Computed values

Task: estimate the r2SCAN and r2SCAN+rVV10 result for SeTe2Zn3 (Cc) (remark: signs depend on the cell's orientation).
Answer: r23 -1.78 pm/V, r13 -1.74 pm/V, r31 0.02 pm/V and r53 0.01 pm/V

Task: estimate the r²SCAN result for Cu8In3Y (R3m).
Answer: plasma frequency along the a axis 3.9 eV and plasma energy along the c axis 3.4 eV